DFT results

| Compound | Symmetry | System | Theory | Remark | Substitutional energy [eV] |
|---|---|---|---|---|---|
| Ca2RuAg3O6 | C2/m | Cd dopant on an Ag site (CdAg) (3-fold site), 1 out of 9 | r2SCAN+D3(BJ) | not the ground state; doubtful: it includes the strain energy of another functional's geometry | -0.90 |
| MgYCu2 | Fm-3m | Sc dopant on an Y site (ScY), 1 out of 8 | BEEF-vdW | doubtful: it includes the strain energy of another functional's geometry | 0.08 |
| Ga2Al3N5 | Imm2 | Cd dopant on a Ga site (CdGa), 1 out of 10 | SevenNet-l3i5 (machine-learned potential) | - | 3.29 |
| MoN | P3m1 | Cr dopant on a Mo site (CrMo), 1 out of 18 | r2SCAN+rVV10 | - | -0.55 |
| HgZn2SSe2 | Pm | Ga dopant on a Zn site (GaZn) (site 2 of 4), 1 out of 8 | TPSS | doubtful: it includes the strain energy of another functional's geometry | 0.87 |
| wurtz-stannite Cu2CdSiS4 | - | Sb dopant on a Cd site (SbCd), 1 out of 4 | DFT (r2SCAN) | - | 2.71 |
| YAu2Si2 | I4/mmm | Al dopant on a Si site (AlSi), 1 out of 10 | PET-MAD-S 1.6 (machine-learned potential) | - | -0.36 |
| Ba2ZnBi2 | C2/c | Hg substituting for Zn, 1 in 6 | DFT (r2SCAN) | - | 0.23 |
| WMo3Se5Te3 | Pm | Bi dopant on a Te site (BiTe) (site 2 of 3), 1 out of 6 | r2SCAN+D3(BJ) | - | 1.46 |
| Pt3Bi2Se2 | I213 | Sn substituting for Pt, 1 in 12 | AM05 | doubtful: it includes the strain energy of another functional's geometry | 1.18 |
| zinc-blende InP | - | Fe dopant on an In site (FeIn), 1 out of 16 | DFT-PBEsol | - | 1.55 |
| Mg3Ga13 | Amm2 | Zn dopant on a Ga site (ZnGa) (site 3 of 7), 1 out of 26 | DFT (r2SCAN) | - | 0.03 |
| InGa4As2Sb3 | R3m | Ge dopant on a Sb site (GeSb) (site 3 of 3), 1 out of 9 | DFT-PBEsol | doubtful: it relaxed to a cell whose proportions differ from the given one's by over 8% | 0.49 |
| PtSTe | Pm | Cl dopant on a S site (ClS) (site 3 of 4), 1 out of 16 | PET-OMat-S (machine-learned potential) | doubtful: it includes the strain energy of another functional's geometry | -0.26 |
| HfGeO4 | I41/a | La dopant on a Hf site (LaHf), 1 out of 4 | r2SCAN+D3(BJ)-ATM | doubtful: it includes the strain energy of another functional's geometry | 3.68 |
| La3Sb | Pm-3m | Ga dopant on a Sb site (GaSb), 1 out of 8 | DFT (r2SCAN) | - | 1.74 |
| Rb5NaO2Te | P4/mmm | As dopant on a Te site (AsTe), 1 out of 4 | DFT (r2SCAN) | - | 2.84 |
| Y2BiO2 | I4/mmm | N dopant on an O site (NO), 1 out of 10 | DFT (LDA) | doubtful: it includes the strain energy of another functional's geometry | 4.10 |
| AgCu3Al6 | P3m1 | Pb dopant on an Al site (PbAl) (site 2 of 6), 1 out of 18 | r2SCAN+SOC | - | 1.37 |
| Nb4NiAs | P4/mcc | Zr dopant on a Nb site (ZrNb), 1 out of 16 | PET-OMat-S (machine-learned potential) | - | -0.40 |
| Ti3Sn | Pm-3m | Au dopant on a Sn site (AuSn), 1 out of 8 | hybrid DFT (HSE06) | - | 0.38 |
| AuNiSb | F-43m | Pt dopant on an Au site (PtAu), 1 out of 8 | SCAN+rVV10 | doubtful: the cell isn't fully relaxed | -0.24 |
| PtTeCl2 | P21/m | Sb dopant on a Pt site (SbPt), 1 out of 8 | rVV10 | - | 0.68 |
| Sn2Ge3Si7 | Cm | Ga dopant on a Ge site (GaGe) (next to 2 Ge and 2 Si), 1 out of 9 | optB86b-vdW | doubtful: it includes the strain energy of another functional's geometry | 0.15 |
| ZrZn3 | Pm-3m | Sc substituting for Zr, 1 in 8 | DFT-PBEsol | - | 0.06 |
| In2SiO5 | P-1 | Ga dopant on an In site (GaIn) (site 4 of 4), 1 out of 8 | DFT-PBEsol | - | -0.57 |
| AgAl4 | I4/mmm | Pd dopant on an Ag site (PdAg), 1 out of 5 | DFT-PBEsol | - | -1.54 |
| SrMgZnGa2 | I-4m2 | Cd dopant on a Ga site (CdGa), 1 out of 10 | DFT (r2SCAN) | - | 0.60 |
| hexagonal LiO | P63/mmc | Fe dopant on a Li site (FeLi) (site 1 of 2), 1 out of 36 | DFT (r2SCAN) | - | 3.02 |
| SrCuPtGe2 | I-4m2 | Bi dopant on a Ge site (BiGe), 1 out of 10 | optB88-vdW | doubtful: it includes the strain energy of another functional's geometry | 0.18 |
| Y3Ag3Si2Ge | P31m | As dopant on a Si site (AsSi), 1 out of 6 | hybrid DFT (HSE06) | doubtful: it includes the strain energy of another functional's geometry | -0.95 |
| Ag2SnTiS4 | Pmn21 | Bi substituting for Sn, 1 in 4 | r2SCAN+rVV10 | - | 0.95 |